Computed values

MS1 run on orthorhombic Cu2InSn [Pmc2_1, #26] (remark: doubtful: it includes the strain energy of another functional's geometry) finished: energy relative to the Pmmn structure = 42.63 meV/atom
optB88-vdW run on cubic Au2CuIn [Fm-3m, #225] (remark: doubtful: it includes the strain energy of another functional's geometry) finished: energy relative to the Pmmn structure = 22.63 meV/atom
optB88-vdW run on hexagonal MoCu3 [P6_3/mmc, #194] (remark: doubtful: it includes the strain energy of another functional's geometry) finished: energy relative to the Pmmn structure = 1.02 meV/atom
LDA run on Cu3Pb [I4/mmm] (remark: doubtful: it includes the strain energy of another functional's geometry) finished: energy relative to the Pmmn structure = 93.80 meV/atom